Within r²SCAN, Sr₂Al₂S₅(100) surface [C2/c] is found to have a specific surface energy of 0.4 J m-2. Within r²SCAN, gallium(III) arsenate(001) surface [P4̄2₁m] is found to have a specific surface energy of 1.0 J m-2. The (001) surface of Lu4Pd3 [I4/mmm] was studied in r²SCAN, where its specific surface energy equals 1.0 J m-2. Within r2SCAN+rVV10, TlSmS₂(0001) surface [R3̄m] (remark: may be polar) is found to have a specific surface energy of 0.9 J m-2. WAlCN(101̄1) surface [P6₃mc] was studied in r²SCAN (remark: may be polar), where its specific surface energy equals 3.0 J m-2. Within r²SCAN, SrNd₃Os₄Si₁₂(211) surface [Imm2] is found to have a specific surface energy of 1.5 J m-2. Ca₂La₃Ge₃(101̄0) surface [P6₃/mcm] was studied in GGA-PBEsol, where its specific surface energy equals 0.9 J m-2. Within r2SCAN+rVV10, the (01-12) surface of GdO [R-3m] is found to have a specific surface energy of 0.9 J m-2. The (110) surface of La3CSb [P4/mbm] was studied in r²SCAN, where its specific surface energy equals 0.6 J m-2. Within r²SCAN, Fe₁₃Pt₃(011) surface [Amm2] is found to have a specific surface energy of 2.3 J m-2. Within r2SCAN+rVV10, Ba₃PbSe₄(210) surface [Pm3̄m] is found to have a specific surface energy of 0.6 J m-2. manganese(II) orthovanadate(210) surface [P4₃32] was studied in r2SCAN+U, where its specific surface energy equals 0.9 J m-2.